Calculated properties

LDA gives a (11-20) film of K2PtC2 (about 10 Å thick (on the ordered crystal's own axes), with Cs for the outermost K) an ionization potential of 2.25 eV.

r2SCAN+rVV10 gives a (010) slab of Ga₃P₂Sb [Imm2, no. 44] (film 12.2 angstroms in thickness) an ionization potential of 4.76 eV.

PBEsol predicts that a (001) slab of CaMgSi [Pnma, no. 62] (film 12.4 angstroms in thickness) has an ionization potential of 2.64 eV.

PBEsol predicts that a 2D form of Cr₂F₃Cl₃ (remark: doubtful) has an ionization potential of 6.21 eV.

LDA gives a (001) slab of pseudobrookite-type MgTi₂O₅ (film 15.2 angstroms in thickness) an ionization potential of 6.42 eV.

PBE predicts that the (11-20) surface of wurtzite CdTe [P63mc] (4.7 Å film) has an ionization potential of 5.58 eV. Experiment gives CdTe (F-43m) an ionisation energy of 5.78 eV.

LDA predicts that a (11-20) slab of Y₂ScAlO₆ [P-6m2, no. 187] (film 5.3 angstroms in thickness) has an ionization potential of 5.17 eV.

HSE06@PBE predicts that a sheet of Bi2Te3 [R-3m] (1 layer) has an ionization potential of 5.61 eV. As measured, Bi2Te3 (R-3m) has an ionisation energy of 5.3 eV (photoemission threshold).